First-principles data

Calculations on an unsupported (101) film with a thickness of 1.12 nm, made of Al₂Cu (I4/mcm) (18 atomic layers thick, terminated on each side by Al 0.34 Å above the next Cu plane before relaxation, ordered top-side H adsorption at 4.3×10¹⁴ atoms/cm²) with r²SCAN yield a separation of atomic planes 1 and 2 from the top after relaxation of 0.138 Å, a separation of atomic planes 2 and 3 from the top after relaxation of 0.563 Å and a separation of atomic planes 3 and 4 from the top after relaxation of 1.072 Å.
With r²SCAN, we obtain for an unsupported (001) film with a thickness of 3.14 nm, made of IrSi (Pnma) (40 atomic planes, both surfaces ending in Si 0.89 Å above the adjacent Ir plane as cut) a separation of atomic planes 1 and 2 from the top after relaxation of 0.786 Å, a separation of atomic planes 2 and 3 from the top after relaxation of 0.441 Å and a separation of atomic planes 3 and 4 from the top after relaxation of 0.949 Å.